DFT results

We ran r2SCAN+rVV10 on a vacant S site near the amorphous SiO2/monolayer MoS2 interface (monolayer MoS2 side of interface 2, 1.5 Å in, site with 3 Mo neighbours) (remark: one site in one model; one charge is only metastable; a nearby site is lower; the defect moves or rebonds away from this site; not converged with the cell's size; a broken-symmetry spin state; the same calculation in HSE06 missed its lab check) and found that its energy separation from the monolayer MoS2 VBM up to the (-1/-2) transition level is 1.81 eV.

We ran HSE06+D3(BJ) on an O dangling bond (backed by two Al) near the interface of amorphous Al2O3 on monolayer MoS2 (2.0 Å into the amorphous Al2O3 from interface 2) (remark: one site in one model; this method missed its lab check) and found that its energy separation from the monolayer MoS2 VBM up to the (0/-1) transition level is 0.56 eV.

We ran TASK on a vacant O site near the amorphous HfO2/monolayer MoS2 interface (2-coordinated site (all Hf) in amorphous HfO2, 1.1 Å away from interface 1) (remark: one site in one model; one charge is only metastable; the defect moves or rebonds away from this site; not converged with the cell's size; a lower structure may be missing; the same calculation in HSE06 missed its lab check) and found that its energy separation from the monolayer MoS2 VBM up to the (+2/0) transition level is 2.93 eV.